Boltzmann equation in r2SCAN+U gives CuPdO2 (space group I4122) (temperature: 400) (remark: without scattering by spins) a mean lattice thermal conductivity at 400 K by the Boltzmann equation in r2SCAN+U of 41.68 W/(m K), a lattice thermal conductivity in its worst direction at 400 K by the Boltzmann equation in r2SCAN+U of 40.28 W/(m K) and a ratio of the best direction's lattice thermal conductivity to the worst's at 400 K by the Boltzmann equation in r2SCAN+U of 1.05.